formula & symmetry & system & method & remark & initial-state W 4f binding-energy shift from the perfect crystal (one atom 3.1 Å from the defect's centre) [eV] & initial-state S 2p binding-energy shift from the perfect crystal (one atom 3.1 Å from the defect's centre) [eV] & initial-state S 2p binding-energy shift from the perfect crystal (one atom 3.4 Å from the defect's centre) [eV] & initial-state S 2p binding-energy shift from the perfect crystal (one atom 3.6 Å from the defect's centre, the lower in value of 2 sorts there) [eV] & initial-state S 2p binding-energy shift from the perfect crystal (one atom 3.6 Å from the defect's centre, the higher in value of 2 sorts there) [eV] & initial-state W 4f binding-energy shift from the perfect crystal (one atom 3.7 Å from the defect's centre, the lower in value of 2 sorts there) [eV] \\
\hline
2H-WS2 & P63/mmc & C on S's site next to a vacancy of W, 2H polytype, at the measured lattice, charge -2 & r²SCAN & such values missed their lab check, which had only other elements & -1.14 & -1.02 & -1.89 & -1.03 & -0.92 & -0.92 \\